DFT results

amorphous SiO2 with 4.1 OH per nm², reaction O-H* + Cu(dmap)2 → O-Cu(dmap)* + Hdmap (Cu(dmap)2 = bis(1-dimethylamino-2-propoxo)copper), 1.45 nm² cell; rev-vdW-DF2//r²SCAN+rVV10 (remark: not checked against measurements; one patch of a glass that a learned potential made; the slab has a lower form); reaction energy from the separated reactants to the adsorbed products -1.60 eV; overall reaction energy, separated reactants to separated products -0.71 eV; energy cost of desorbing the volatile by-product 0.89 eV
W (110), bare, reaction WF6 → WF5* + F* at a full inhibitor layer of bis(dimethylamino)dimethylsilane (bound by SiMe2(NMe2)2 → SiC4H12N* + C2H6N*; 1.3 per nm²), 1.48 nm² periodic slab model; optB88-vdW//r²SCAN+rVV10 (remark: not checked against measurements; other bonds change too; the inhibitors move aside, over an unknown barrier); reaction energy from the separated reactants to the adsorbed products -3.15 eV
TiN(100) (clean surface), reaction 2 C8H17S* → C16H34S* + S* at a full inhibitor layer of 1-octanethiol (bound by OctSH → C8H17S* + ½ H2; 5.6 per nm²), 1.78 nm² periodic slab model; rev-vdW-DF2//r²SCAN+rVV10 (remark: r2SCAN+rVV10 missed its lab check on layers' densities and losses; other bonds change too; the products may lie far above their lowest places); reaction energy with products adsorbed 0.84 eV
bare cubic-phase TaN(100) with a distortion, reaction Ru(chd)(CO)3 → RuC9H8O3* (in which its C bonds to the surface's N; Ru(chd)(CO)3 = tricarbonyl(1,3-cyclohexadiene)ruthenium), 1.54 nm² periodic slab model; optB88-vdW//r²SCAN+rVV10 (remark: not checked against measurements; a structure isn't fully relaxed; its electronic state is in doubt; the ideal slab's distortion is peculiar to this cell); reaction energy from the separated reactants to the adsorbed products -2.47 eV
hydroxylated monoclinic HfO2(-111) slab with a terminal OH density of 2.3 nm⁻² and a bridging OH density of 2.3 nm⁻², reaction O-H* + RuCp2 → O-Ru(C5H5)* + CpH (RuCp2 = bis(cyclopentadienyl)ruthenium), 1.31 nm² periodic slab model; r²SCAN+rVV10 (remark: not checked against measurements; the reference surface relaxed to a lower form); reaction energy from the separated reactants to the adsorbed products 0.55 eV; overall reaction energy, separated reactants to separated products 2.17 eV; reaction energy from the separated reactants to the separated products, with the surface annealed 0.76 eV; energy cost of desorbing the volatile by-product 1.62 eV
wurtzite CoO(0001) with 5.7 bridging OH per nm² (a model of native cobalt oxide), reaction O-H* + Ru(tmm)(CO)3 → O-Ru(CO)3(tmm·H)* (Ru(tmm)(CO)3 = tricarbonyl(trimethylenemethane)ruthenium) at a full inhibitor layer of ethanol (bound by EtOH + OH* → C2H5O* + H2O; 5.7 per nm²), less one molecule per cell,, 1.40 nm² periodic slab model; optB88-vdW//r²SCAN+rVV10 (remark: not checked against measurements; a product has no bond to the surface, and might desorb; a surface atom is drawn up, over an unknown barrier; other bonds change too; this method nearly closes the oxide's gap); reaction energy from the separated reactants to the adsorbed products 1.06 eV
amorphous MoO3 with 4.1 OH per nm² (a model of molybdenum's native oxide), reaction MoCl5 → MoCl4* + Cl* at a full inhibitor layer of acetic acid (bound by AcOH + OH* → C2H3O2* + H2O; 4.1 per nm²), 1.46 nm² cell; rev-vdW-DF2//r²SCAN+rVV10 (remark: not checked against measurements; a product has no bond to the surface, and might desorb; a structure isn't fully relaxed; may be too low, as electrons probably enter the slab's coarsely sampled conduction band; one patch of a glass that a learned potential made; the reference layer relaxed to a lower form); reaction energy from the separated reactants to the adsorbed products -1.40 eV
Si0.5Ge0.5(100)-(2×1), with one H on each dimer atom, reaction Ge-H* + MoCl5 → Ge-MoCl4* + HCl, 1.22 nm² cell; rev-vdW-DF2//r²SCAN+rVV10 (remark: not checked against measurements; one random arrangement of the alloy); reaction energy from the separated reactants to the adsorbed products -0.59 eV; overall reaction energy, separated reactants to separated products -0.50 eV; energy cost of desorbing the volatile by-product 0.09 eV
Ru (0001), bare, reaction C7H18NSi* + H2O → SiMe3(NEt2) + OH* at a full inhibitor layer of (diethylamino)trimethylsilane (bound by SiMe3(NEt2) → SiC7H18N* + ½ H2; 1.9 per nm²), 1.57 nm² periodic slab model; RPBE//r²SCAN+rVV10 (remark: r2SCAN+rVV10 missed its lab check on layers' densities and losses; other bonds change too); overall reaction energy, separated reactants to separated products -0.95 eV; energy cost of desorbing the volatile by-product -1.03 eV
Ir (111), bare, reaction Hf(NMe2)4 → C8H23HfN4* + H* (by C-H scission; Hf(NMe2)4 = tetrakis(dimethylamido)hafnium) at a full inhibitor layer of aniline (bound by aniline → aniline*; 1.3 per nm²), 1.59 nm² periodic slab model; r²SCAN+rVV10 (remark: not checked against measurements); reaction energy from the separated reactants to the adsorbed products -1.67 eV
Ge(100)-(2×1), with one H on each dimer atom, reaction PH2(tBu) → PH2* + tBu* (PH2(tBu) = (tert-butyl)phosphine), 1.28 nm² cell; rev-vdW-DF2//r²SCAN+rVV10 (remark: not checked against measurements); reaction energy from the separated reactants to the adsorbed products 0.98 eV
hydroxylated monoclinic ZrO2(-111), with 4.5 bridging OH per nm², carrying the product of Ru(C6H6)(chd) → Ru(C6H6)* + chd, reaction Ru(C6H6)* + H2 → Ru(H2)* + C6H6 (with the co-reactant's H-H bond parted), 1.33 nm² periodic slab model; ωB97M-V//r²SCAN+rVV10 (remark: not checked against measurements); overall reaction energy, separated reactants to separated products 1.35 eV